DFT results

Calculations on an isolated neutral La–Pt atom pair (spin-polarized (unrestricted), lowest state found) with scalar-relativistic r2SCAN yield a ⟨S²⟩(R = 0.9 Å) of 0.79, a ⟨S²⟩(R = 1 Å) of 0.77, a ⟨S²⟩(R = 1.1 Å) of 0.77, a ⟨S²⟩(R = 1.2 Å) of 0.77, a ⟨S²⟩(R = 1.3 Å) of 0.77 and a ⟨S²⟩(R = 1.4 Å) of 0.77.

Calculations on the aqueous equilibrium HI ⇌ I⁻ + H⁺ with ωB97M-V/SMD//B3LYP-D4 with 12 explicit outer waters plus a DLPNO-CCSD(T) correction found without them (remark: the method's mean absolute error on like measurements is 1.0 log units; a species often fell apart among outer waters) yield a pKa value at 25 °C of -13.0.

With HSE06-D3(BJ)//r2SCAN+rVV10, we obtain for the etch step (*Si)SiH2(OH) + H(g) → *Si• + SiH3(OH)(g) (H• breaking the last Si-Si back bond) on (111)-oriented silicon in which every top surface atom carries one H atom (cell area 1.15 nm²) (remark: this method missed its lab check on barriers; a state may be no true minimum; no saddle was found; semilocal DFT tends to lower or remove radicals' barriers) an overall activation energy (maximum energy rise from any state to any later state, desorption included) of 0.32 eV.

With HSE06, we obtain for the platinum interstitial in B-Ta<sub>2</sub>O<sub>5</sub> (atoms exchanged with reservoirs of the pure elements) (remark: a lower state may be missing; a hybrid suits this metal reservoir poorly; not checked against measurements) a defect formation energy at mid-gap of 1.92 eV, a preferred defect charge q with the electron chemical potential at mid-gap of 4 e, an energy of formation for net charge +5 with the electron chemical potential at the VBM of -7.99 eV, an energy of formation for net charge +4 with the electron chemical potential at the VBM of -7.60 eV, an energy of formation for net charge +2 with the electron chemical potential at the VBM of -2.35 eV and an energy of formation for net charge 0 with the electron chemical potential at the VBM of 3.44 eV.

With r2SCAN with HSE06 band edges, we obtain for N on O's site in wurtzite ZnO (P63mc) (in the growth that favours it most, with chemical potentials relative to the elements of -1.03 eV for N and -3.28 eV for O) (remark: not checked against measurements) an energy of formation for net charge +1 with the electron chemical potential at the VBM of 1.69 eV, an energy of formation for net charge 0 with the electron chemical potential at the VBM of 2.50 eV, an energy of formation for net charge -1 with the electron chemical potential at the VBM of 4.07 eV and a defect formation energy at mid-gap of 2.50 eV.

With r²SCAN, we obtain for an antimony dopant on a gallium site in Ga1 N1 (total magnetic moment 0 μB for q = +2 and 1 μB for q = +1) (remark: such barriers missed their lab check, and real ones can be far lower) a classical activation energy for hole capture at charge +1, from the CC diagram of 0.48 eV.

Calculations on gaseous CF3CH(CF2)OH with ωB97M-V//ωB97X-D3(BJ) (remark: not checked against measurements) yield an adiabatic IP of 8.23 eV.

Calculations on trivalent Si center back-bonded to two Si atoms and one O atom near the Si(001)/SiO<sub>2</sub> interface (1.2 Å into the Si from interface 1, total charge 0, reaction: Si-H → H in one of that atom's back bonds) with HISS + transition-state theory with a kT/h prefactor (remark: one path at one site in one model; the same calculation in HSE06 missed its lab check) yield a log10 k<sub>f</sub> (k<sub>f</sub> in s⁻¹, ZPE-corrected) at 125 °C of -15.3 and a log10 k<sub>f</sub> (k<sub>f</sub> in s⁻¹, ZPE-corrected) at 400 °C of -3.6.